First-principles data

| Compound | Case | Functional | Remark | log10(kf/s⁻¹) at 200 °C | log10(kf/s⁻¹) at 300 °C | log10(kf/s⁻¹) at 400 °C | log10 kb (s⁻¹ per site, unit coverages) at 300 °C |
|---|---|---|---|---|---|---|---|
| MoOF* → MoF* + O* on Mo(110) already carrying 7.1 × 10¹⁴ N adatoms/cm² | 1.12 nm² surface supercell | harmonic transition-state theory on RPBE//rev-vdW-DF2 | the layer rearranges into a higher form than its reference, and a lower one may exist; the barrier may be too high, as the path starts above the reactants' lowest state; the saddle has no imaginary mode on a rigid slab | 8.3 | 9.0 | 9.5 | 3.3 |
| the reaction CH3C(C)CHCCH2* → CH3C(C)CH* + CH2C* on Ru(0001) | - | harmonic transition-state theory on RPBE//rev-vdW-DF2 | - | 6.3 | 7.6 | 8.4 | 4.9 |